Computed values

r2SCAN meta-GGA predicts that SnNi2Sr2Ge3 [#8] has an average distance d_avg from Ge to the 3 nearest atoms of 2.488 Å.